DFT results

[harmonic transition-state theory on optB88-vdW//rev-vdW-DF2] decomposition of surface-bound CHC(O)CF2O to surface-bound CHC(O)CFO and fluorine adatom on Cu(111) (remark: the same calculation in rev-vdW-DF2 missed its lab check on barriers): log10 k_fwd (s⁻¹) at 200 °C = 11.6, log10 k_fwd (s⁻¹) at 300 °C = 11.8, log10 k_fwd (s⁻¹) at 400 °C = 11.9, common logarithm of the rate constant of the back reaction in s⁻¹ per site, at 300 °C and unit coverages = 5.4
[harmonic transition-state theory on r2SCAN+rVV10//rev-vdW-DF2] CHCC* dissociation into CH* and C2* on the Co/Si-terminated CoSi(100) surface (remark: the same calculation in rev-vdW-DF2 missed its lab check on barriers; the slab's lower magnetic state isn't used): log10 k_fwd (s⁻¹) at 200 °C = -3.2, log10 k_fwd (s⁻¹) at 300 °C = -0.4, log10 k_fwd (s⁻¹) at 400 °C = 1.7, common logarithm of the rate constant of the back reaction in s⁻¹ per site, at 300 °C and unit coverages = 2.0